Calculated properties

ilmenite-type zinc metasilicate, Ru-on-Si substitution (RuSi), substitution level 1/8
functional: PBEsol
net spin moment of the cell: 2 μB
largest spin moment on one atom: 1.167 μB

Hg₂S₃TeZn₂ [Pm, #6], Br-on-S substitution (BrS) (site 3 of 6), substitution level 1/12
functional: r2SCAN+SOC
remark: doubtful: it includes the strain energy of another functional's geometry
substitution energy: 0.47 eV

AuAg2SiSe4 [I-42m], (100) surface, 14.4 Å film
functional: r²SCAN
density of states within about 0.2 eV of the Fermi level: 0.503 states/eV per atom

KO2Cl [Cmcm], Br substituting for Cl, 1 in 8
functional: r2SCAN0
calculated widest gap near the Fermi level: 4.781 eV
calculated gap between filled and empty levels: 4.781 eV

AgAuGa₆Ti₈ [I4/mmm, #139]
functional: PBEsol
formation energy: -0.46 eV per atom

AgPt₂ (001) surface [P2₁/m, #11], thickness t = 8.3 Å
functional: PBEsol
density of states within about 0.2 eV of the Fermi level: 1.146 states/eV per atom

CuP₂Zr (100) surface [P4/nmm, #129], thickness t = 5.3 Å
functional: r²SCAN
surface energy: 1.51 J/m²

MnAgAl2 [P4/mmm], (110) surface, 7.9 Å film
functional: PET-OMat-S (machine-learned potential)
surface energy: 1.36 J/m²

Cs3Ag2Cl3Br2 [Fmmm], Te substituting for Cl (next to 6 Cs), 1 in 9
functional: DD-r2SCANH
remark: doubtful: the run may have ended in a false, metastable or unconverged electronic or spin state
calculated widest gap near the Fermi level: 2.276 eV
calculated gap between filled and empty levels: 0.000 eV

Al₃CuLiNiZr₃ [P-62c, #190]
functional: TASK
density of states within about 0.4 eV of the Fermi level: 0.496 states/eV per atom

In5Ge [Cmmm]
functional: HSE06
density of states within about 0.2 eV of the Fermi level: 0.378 states/eV per atom

AgCd₂InS₄ [I-42m, #121]
functional: TM
calculated widest gap near the Fermi level: 0.808 eV
calculated gap between filled and empty levels: 0.808 eV

CaAl2O4 [P21/m]
functional: r2SCANh
calculated widest gap near the Fermi level: 6.651 eV
calculated gap between filled and empty levels: 6.651 eV

B2 VRu [Pm-3m], Si substituting for V, 1 in 16
functional: r2SCAN+SOC
density of states within about 0.4 eV of the Fermi level: 1.331 states/eV per atom

Ag₃Au₂Zn₆ (100) surface [C2/m, #12], thickness t = 12.5 Å
functional: PBEsol
calculated band gap: 0.00 eV

SnTi₂ [P6₃/mmc, #194], Pd-on-Sn substitution (PdSn), 8.33% Pd-doped
functional: r²SCAN
density of states within about 0.4 eV of the Fermi level: 0.905 states/eV per atom